First-principles data

Formula	Space group	Case	Functional	Result
hexagonal WSi₂	-	Rh-for-Si substitution, substitution level 1/18	r2SCAN	cell parameter a 4.649 angstrom; c-axis length 6.504 angstrom; average distance from the dopant site to its 10 nearest neighbors 2.616 angstrom; change in average atomic volume 1.352 %
La3AuS6	P-1	(110) surface, 7.1 Å film	PBEsol	electron affinity 4.4 eV
ordered Mg₀.₅Cd₀.₅S (100)	P4̄m2, tetragonal	d_slab = 6.1 Å	r2SCAN	surface energy σ 0.6 J/m²
InAlAsSb	R3m	-	r2SCAN	cell parameter a 4.347 angstrom; c-axis length 21.19 angstrom